## MgCdPbZnSe4 in I-4
HSE06 hybrid DFT results
density: 5.183 g cm⁻³
mean distance to the closest neighbouring atom: 2.578 Å
a-axis length: 6.254 Å
unit-cell edge length c: 11.88 Å
average distance d_avg from Mg to the 4 nearest atoms: 2.596 Å
average distance d_avg from Cd to the 4 nearest atoms: 2.681 Å

## Bi1 Cs2 Sc1 Te4 in P2/m
r2SCAN meta-GGA results
density: 5.488 g cm⁻³
mean distance to the closest neighbouring atom: 3.220 Å
a-axis length: 7.843 Å
b lattice parameter: 4.484 Å
unit-cell edge length c: 9.222 Å
lattice parameter β (conventional cell): 106.1 deg

## SrPb3O4 in Pm
r²SCAN+rVV10 results
density: 8.873 g cm⁻³
mean distance to the closest neighbouring atom: 2.259 Å
a-axis length: 5.338 Å
b lattice parameter: 4.857 Å
unit-cell edge length c: 5.592 Å
lattice parameter β (conventional cell): 93.69 deg

## C1 Hf1 Nb1 in Pmn21
r2SCAN meta-GGA results
density: 10.32 g cm⁻³
mean distance to the closest neighbouring atom: 2.215 Å
a-axis length: 3.250 Å
b lattice parameter: 5.318 Å
unit-cell edge length c: 5.275 Å
⟨d_NN⟩ (Nb site, 3-fold coordination): 2.198 Å

## Fe1 La1 O6 Sr2 in Fm-3m
HSE06 hybrid DFT results
remark: not the ground state
density: 5.512 g cm⁻³
mean distance to the closest neighbouring atom: 2.101 Å
a-axis length: 8.250 Å
⟨d_NN⟩ (Sr site, 12-fold coordination): 2.925 Å

## C3 Si5 in R3m
r2SCAN meta-GGA results
density: 3.030 g cm⁻³
mean distance to the closest neighbouring atom: 1.938 Å
a-axis length: 3.174 Å
unit-cell edge length c: 33.26 Å
⟨d_NN⟩ (C site, 4-fold coordination): 1.918 Å

## ordered Ga0.5Al0.5P0.5Sb0.5 in Pmc21
r2SCAN meta-GGA results
density: 4.231 g cm⁻³
mean distance to the closest neighbouring atom: 2.450 Å
a-axis length: 4.090 Å
b lattice parameter: 7.091 Å
unit-cell edge length c: 6.751 Å
⟨d_NN⟩ (P site, 4-fold coordination): 2.405 Å

## Sr2HgO3 in R-3m
r2SCAN meta-GGA results
remark: doubtful: two programs disagree under PBEsol
density: 6.138 g cm⁻³

## Cd2 Cs1 Mg2 P3 in P4mm
r2SCAN meta-GGA results
density: 4.029 g cm⁻³
mean distance to the closest neighbouring atom: 2.743 Å
a-axis length: 4.405 Å
unit-cell edge length c: 10.60 Å
mean first-shell distance ⟨R⟩ for the P site: 2.664 Å

## ordered Mg0.5Hg0.5PbP2 in I-4
r2SCAN meta-GGA results
density: 5.924 g cm⁻³
mean distance to the closest neighbouring atom: 2.568 Å
a-axis length: 5.988 Å
unit-cell edge length c: 11.93 Å
average distance d_avg from Pb to the 4 nearest atoms: 2.624 Å

## O1 S5 Zn6 in Pm
HSE06 hybrid DFT results
density: 4.260 g cm⁻³
mean distance to the closest neighbouring atom: 2.222 Å
a-axis length: 6.472 Å
b lattice parameter: 3.744 Å
unit-cell edge length c: 9.393 Å
lattice parameter β (conventional cell): 103.2 deg

## As1 Pt1 Rh1 in F-43m
DFT (PBEsol) results
density: 12.99 g cm⁻³
mean distance to the closest neighbouring atom: 2.492 Å
a-axis length: 5.756 Å
⟨d_NN⟩ (Pt site, 4-fold coordination): 2.492 Å

## O1 S1 Zn2 in Pmc21
r2SCAN meta-GGA results
density: 4.856 g cm⁻³
mean distance to the closest neighbouring atom: 2.070 Å
average distance d_avg from O to the 4 nearest atoms: 2.007 Å
average distance d_avg from S to the 4 nearest atoms: 2.312 Å

## BeZnPb2SbPAs2 in P1
r2SCAN meta-GGA results
density: 6.391 g cm⁻³
mean distance to the closest neighbouring atom: 2.389 Å
a-axis length: 5.872 Å
b lattice parameter: 5.884 Å
unit-cell edge length c: 7.238 Å
average distance d_avg from P to the 4 nearest atoms: 2.473 Å

## NaAlS2 in R-3m
r2SCAN meta-GGA results
density: 2.662 g cm⁻³
mean distance to the closest neighbouring atom: 2.534 Å
a-axis length: 3.550 Å
unit-cell edge length c: 19.57 Å
⟨d_NN⟩ (S site, 3-fold coordination): 2.437 Å

## Au1 B1 Hg2 S2 Se2 in Pmn21
DFT (PBEsol) results
density: 7.934 g cm⁻³
mean distance to the closest neighbouring atom: 2.171 Å
a-axis length: 7.908 Å
b lattice parameter: 6.605 Å
unit-cell edge length c: 6.660 Å
⟨d_NN⟩ (Au site, 4-fold coordination): 2.627 Å

## F2 Ge1 Sr2 Te2 in P-4m2
HSE06 hybrid DFT results
density: 4.881 g cm⁻³
mean distance to the closest neighbouring atom: 2.680 Å
a-axis length: 4.254 Å
unit-cell edge length c: 10.17 Å
⟨d_NN⟩ (Sr site, 4-fold coordination): 2.515 Å

## Ga1 In2 N1 Sb2 in P3m1
r2SCAN meta-GGA results
density: 5.942 g cm⁻³
mean distance to the closest neighbouring atom: 2.454 Å
a-axis length: 4.161 Å
unit-cell edge length c: 20.76 Å
⟨d_NN⟩ (N site, 4-fold coordination): 2.372 Å

## N5 Nb3 Ta1 Ti1 in P3m1
DFT (PBEsol) results
density: 9.193 g cm⁻³
mean distance to the closest neighbouring atom: 2.193 Å
a-axis length: 2.922 Å
unit-cell edge length c: 14.11 Å
⟨d_NN⟩ (Ti site, 6-fold coordination): 2.172 Å

## Mo4ZrN4 in I4/m
DFT (PBEsol) results
density: 9.000 g cm⁻³
mean distance to the closest neighbouring atom: 2.148 Å
a-axis length: 6.804 Å
unit-cell edge length c: 4.233 Å
⟨d_NN⟩ (Mo site, 5-fold coordination): 2.164 Å

## Br4 K2 Te1 in I4/mmm
r2SCAN meta-GGA results
density: 3.443 g cm⁻³
mean distance to the closest neighbouring atom: 2.964 Å
a-axis length: 7.724 Å
unit-cell edge length c: 8.495 Å
mean first-shell distance ⟨R⟩ for the Br site: 2.766 Å

## Na2 P1 S4 Tl1 in I-42m
HSE06 hybrid DFT results
density: 3.356 g cm⁻³
mean distance to the closest neighbouring atom: 2.390 Å
a-axis length: 7.054 Å
unit-cell edge length c: 8.144 Å
mean first-shell distance ⟨R⟩ for the S site: 2.041 Å

## ordered Zr0.75Ti0.25CoSi in I4mm
r2SCAN meta-GGA results
density: 6.390 g cm⁻³
mean distance to the closest neighbouring atom: 2.439 Å
a-axis length: 5.241 Å
unit-cell edge length c: 12.67 Å
average distance d_avg from Zr to the 9 nearest atoms: 2.776 Å
average distance d_avg from Ti to the 9 nearest atoms: 2.735 Å

## Zr2Pd3Ag in P4mm
r2SCAN meta-GGA results
density: 9.602 g cm⁻³
mean distance to the closest neighbouring atom: 2.811 Å
a-axis length: 3.479 Å
unit-cell edge length c: 8.710 Å
⟨d_NN⟩ (Zr site, 10-fold coordination): 2.863 Å